r²SCAN predicts that Hf3AlN (hafnium aluminum nitride) (Cmcm) has a ΔH_f of -1.1 eV/atom.